Computed values

HSE run on zinc-blende Ge0.5Si0.5, boron atom occupying a germanium lattice site (BGe), ordered structure, -1 charge state finished: distance from B to Si (the 4 nearest Si) = 2.10 Å, stretching force constant between B and Si (the 4 nearest Si) = 6.1 eV/Å²
r²SCAN run on 3C-silicon carbide, boron atom occupying a carbon lattice site (BC), charge state -1 finished: distance from B to Si (the 4 nearest Si) = 1.91 Å, stretching force constant between B and Si (the 4 nearest Si) = 13.5 eV/Å²